Calculated properties

crystal; case; theory; remark; N 1s binding energy shift with respect to the pristine bulk [eV]
2H-AlN; Ca(Al)-Si(Al) complex, charge 0, atom: N with 1 Si at 1.71 Å, 2 Al at 1.87 to 1.89 Å and 1 Ca at 2.23 Å, 1.7 Å from the defect; PBEsol ΔSCF on r2SCAN geometries; such values missed their lab check; -0.11